Calculated properties

With DFT-HSE06, we obtain for monoclinic BaSiS3 (C2/m) a ΔE_f of -1.47 eV per atom.
With PET-OMAD-S (machine-learned potential), we obtain for monoclinic Ti3Ta5Si8 (Cm) a ΔE_f of -0.67 eV per atom.
With r2SCAN+SOC, we obtain for tetragonal Sn2ZnLu (P4/nmm) a ΔE_f of -0.38 eV per atom.
Calculations on rhombohedral BeCs4As2 (R-3m) with PET-OMAD-S (machine-learned potential) yield a ΔE_f of -0.40 eV per atom.
With SevenNet-0 (machine-learned potential), we obtain for AuCu3-type In3Yb a ΔE_f of -0.41 eV per atom.
Calculations on tetragonal In3Sr2Ba (P4/mmm) with DFT-PBEsol yield a ΔE_f of -0.45 eV per atom.
Calculations on tetragonal Al3Fe4Ta (P4/mmm) with PET-OMat-S (machine-learned potential) yield a ΔE_f of -0.33 eV per atom.
Calculations on orthorhombic In6AgZnAu4Y4Ca2 (Imm2) with DFT (LDA) (remark: doubtful: it includes the strain energy of another functional's geometry) yield a ΔE_f of -0.71 eV per atom.